First-principles data

PBEsol on HSE06 geometries predicts that Cr substituting for Hf in HZO (HfZrO4) (Pc) (polar orthorhombic phase, Hf and Zr in alternate (001) planes, charge -2, spin 2, about C1 symmetry, nucleus: O with 2 Zr at 2.06 to 2.18 Å and 1 Hf at 2.11 Å, 2.5 Å from the atom with the most spin) (remark: the sign means little, as η is near 1) has an e²qQ/h for ¹⁷O of 1.24 MHz.

r²SCAN on HSE06 geometries predicts that the O–O complex (O_{i}–O_{i}) in cubic yttrium oxide (Ia-3) (charge -1, spin 1/2, about C1 symmetry, nucleus: O with 1 O at 2.22 Å and 4 Y at 2.26 to 2.36 Å, 2.22 Å from the atom with the most spin) (remark: this charge is never the stable one) has an e²qQ/h for ¹⁷O of -5.74 MHz and an atomic spin population (Voronoi partitioning) of 0.371 electrons.

r²SCAN on HSE06 geometries predicts that Cu substituting for Hf in hafnium silicate (HfSiO4) (I41/amd) (charge 0, spin 3/2, about Cs symmetry, nucleus: O with 1 Si at 1.63 Å, 1 Cu at 1.99 Å and 1 Hf at 2.14 Å, 1.99 Å from the atom with the most spin, mean of 2 alike) (remark: a lower, rearranged state exists; the ground state is unsure) has an e²qQ/h for ¹⁷O of 5.07 MHz and an atomic spin population (Voronoi partitioning) of 0.224 electrons.

r²SCAN on HSE06 geometries gives Li on Mg's site next to a vacancy of O in MgO (Fm-3m) (charge 0, spin 1/2, about C4v symmetry, nucleus: O with 6 Mg at 2.09 to 2.11 Å, 4.66 Å from the atom with the most spin, mean of 4 alike) an e²qQ/h for ¹⁷O of -0.05 MHz and an atomic spin population (Voronoi partitioning) of 0.001 electrons.

r²SCAN on HSE06 geometries predicts that Li on Ga's site next to Ti on Ga's site in beta-Ga2O3 (C2/m) (charge +2, spin 3/2, on the Ga site with 4 O at a mean 1.84 Å and the Ga site with 6 O at a mean 2.00 Å, about Cs symmetry, nucleus: O with 1 Li at 1.93 Å and 2 Ga at 2.03 Å, with the most spin) (remark: the ground state is unsure) has an e²qQ/h for ¹⁷O of -13.9 MHz and an atomic spin population (Voronoi partitioning) of 0.886 electrons.

r²SCAN on HSE06 geometries predicts that Si on Hf's site next to Sn on Hf's site in monoclinic HfO2 (P21/c) (charge +1, spin 1/2, about C1 symmetry, nucleus: O with 1 Si at 1.67 Å and 2 Hf at 2.21 to 2.76 Å, 2.14 Å from the atom with the most spin) has an e²qQ/h for ¹⁷O of 5.60 MHz and an atomic spin population (Voronoi partitioning) of 0.336 electrons.

r²SCAN on HSE06 geometries predicts that Ge on Al's site next to Hf on Al's site in α-Al2O3 (R-3c) (charge +1, spin 1/2, about C3 symmetry, nucleus: O with 2 Al at 1.83 Å and 1 Hf at 2.06 Å, 2.34 Å from the atom with the most spin, mean of 3 alike) (remark: this charge is never the stable one) has an e²qQ/h for ¹⁷O of -2.36 MHz and an atomic spin population (Voronoi partitioning) of 0.113 electrons.

r²SCAN on HSE06 geometries gives the Ga–N complex (Ga_{Zr}–N_{O}) in m-zirconia (charge +3, spin 1/2, on the O site with 3 Zr at a mean 2.09 Å, about C1 symmetry, nucleus: O with 1 Ga at 1.91 Å and 3 Zr at 2.21 to 2.29 Å, 2.72 Å from the atom with the most spin) an e²qQ/h for ¹⁷O of -2.13 MHz and an atomic spin population (Voronoi partitioning) of 0.015 electrons.

r²SCAN on HSE06 geometries predicts that the B–Li complex (B_{Si}–Li_{i}) in alpha-quartz silica (charge -1, spin 1/2, about C1 symmetry, nucleus: O with 2 Si at 1.60 to 1.70 Å, 1.7 Å from the atom with the most spin) (remark: this charge is never the stable one) has an e²qQ/h for ¹⁷O of -4.21 MHz and an atomic spin population (Voronoi partitioning) of 0.144 electrons.

r²SCAN on HSE06 geometries predicts that Co substituting for Ti in anatase (titanium dioxide) (charge 0, spin 1/2, about C2v symmetry, nucleus: O with 1 Co at 1.92 Å and 2 Ti at 1.92 Å, 1.92 Å from the atom with the most spin) (remark: a lower, rearranged state exists; the sign means little, as η is near 1) has an e²qQ/h for ¹⁷O of -3.99 MHz.

r²SCAN on HSE06 geometries gives the La–La complex (La_{Zr}–La_{Zr}) in zircon-type ZrSiO4 (charge -1, spin 1/2, about Cs symmetry, nucleus: O with 1 Si at 1.62 Å and 2 La at 2.39 to 2.41 Å, with the most spin) an e²qQ/h for ¹⁷O of -4.83 MHz and an atomic spin population (Voronoi partitioning) of 0.303 electrons.

DD-PBE0 on HSE06 geometries predicts that Pd substituting for Sn in rutile tin dioxide (P42/mnm) (charge +1, spin 1/2, about C2v symmetry, nucleus: O with 1 Pd at 1.95 Å and 2 Sn at 2.10 Å, 3.9 Å from the atom with the most spin) (remark: the sign means little, as η is near 1) has an e²qQ/h for ¹⁷O of 8.10 MHz.